Relaxed structures from a DFT study of the etch step *Hf + *OH + HI(g) → *Hf-I + H2O(g) (HI turning OH into H2O) on aminated monoclinic HfO2(001), with 3.8 bridging NH2 and 3.8 bridging OH per nm²

They can include metastable forms and reference structures, such as a clean host or a free molecule. Learned potentials proposed many of the starting structures, and made any amorphous part.

A slab (H23Hf32IN8O63), relaxed in r2SCAN+rVV10 with the first 40 atoms held:
127
Lattice="10.179 0 0 0 10.3684 0 0 0 27.5" pbc="T T F"
H 9.373 1.047 6
H 4.284 1.05 6.001
H 4.287 6.232 6
H 9.374 6.232 6.001
H 3.098 2.048 6.49
H 8.188 2.046 6.488
H 3.101 7.231 6.486
H 8.187 7.23 6.488
N 3.767 1.36 6.815
N 8.857 1.359 6.814
N 3.769 6.543 6.813
N 8.856 6.543 6.815
O 4.429 3.962 7.258
O 9.518 3.962 7.258
O 4.428 9.146 7.258
O 9.518 9.146 7.258
H 0.518 0.019 7.366
H 5.608 0.019 7.365
H 0.519 5.203 7.365
H 5.607 5.203 7.37
O 1.145 0.739 7.639
O 6.234 0.739 7.64
O 1.146 5.925 7.638
O 6.234 5.923 7.642
Hf 2.993 4.974 8.156
Hf 8.082 4.974 8.157
Hf 2.992 10.159 8.157
Hf 8.082 10.158 8.157
Hf 5.071 2.413 8.383
Hf 10.161 2.412 8.382
Hf 5.071 7.597 8.383
Hf 10.16 7.596 8.383
O 1.775 3.385 8.637
O 6.864 3.384 8.637
O 1.775 8.568 8.637
O 6.864 8.569 8.637
O 3.574 1.24 9.471
O 8.664 1.239 9.47
O 3.574 6.424 9.47
O 8.663 6.423 9.471
O 4.035 3.896 9.774
O 9.132 3.898 9.775
O 4.037 9.084 9.769
O 9.128 9.078 9.781
O 0.794 1.662 10.312
O 5.866 1.708 10.338
O 0.796 6.851 10.308
O 5.862 6.891 10.341
Hf 2.465 7.954 10.65
Hf 2.459 2.772 10.654
Hf 7.559 2.776 10.66
Hf 7.55 7.965 10.667
Hf 4.705 0.221 11.105
Hf 9.778 0.225 11.117
Hf 4.702 5.4 11.109
Hf 9.783 5.417 11.109
O 1.296 4.277 11.394
O 6.428 4.314 11.351
O 1.277 9.426 11.416
O 6.437 9.518 11.351
O 3.133 1.333 12.033
O 3.129 6.517 12.048
O 8.221 6.518 12.04
O 8.209 1.329 12.064
O 3.611 3.847 12.325
O 8.724 3.831 12.337
O 3.617 9.023 12.301
O 8.722 9.032 12.363
O 5.414 0.843 13.033
O 0.359 0.908 12.983
O 5.418 6.012 13.017
O 0.371 6.122 13
Hf 2.032 4.932 13.275
Hf 7.172 4.966 13.253
Hf 2.05 10.134 13.265
Hf 7.142 10.132 13.292
Hf 4.295 2.415 13.701
Hf 9.369 2.379 13.744
Hf 4.285 7.579 13.679
Hf 9.41 7.625 13.765
O 6.037 8.548 13.905
O 5.997 3.479 13.999
O 0.848 3.492 14.081
O 0.829 8.8 14.229
O 2.692 1.286 14.574
O 7.777 1.29 14.646
O 2.69 6.463 14.617
O 7.854 6.471 14.599
O 3.199 9.104 14.835
O 3.169 3.927 14.89
O 8.284 3.952 14.906
O 8.279 9.143 14.96
O 4.945 1.905 15.708
O 4.938 6.998 15.721
O 10.066 1.696 15.775
O 10.12 6.982 15.771
Hf 6.748 7.905 15.912
Hf 1.675 2.723 16.022
Hf 6.747 2.819 15.963
Hf 1.793 7.855 16.007
Hf 3.761 0.254 16.134
Hf 3.78 5.34 16.217
Hf 8.88 5.396 16.238
O 5.662 9.749 16.283
Hf 8.704 0.241 16.351
H 6.205 0.067 16.74
O 0.529 4.406 16.746
O 5.649 4.498 16.685
H 6.284 5.225 16.968
O 2.463 1.289 17.133
H 1.158 5.107 17.053
O 7.412 6.384 17.103
O 7.302 1.281 17.166
O 2.363 6.35 17.159
H 4.044 8.272 17.444
N 3.269 8.926 17.415
N 3.022 3.822 17.574
N 8.085 3.828 17.556
N 7.662 8.976 17.583
H 3.634 3.082 17.894
H 8.744 3.135 17.89
H 8.238 8.333 18.106
H 7.062 9.426 18.264
I 0.411 9.594 18.305
H 7.56 4.137 18.367
H 2.523 4.161 18.388
H 2.956 9.058 18.366
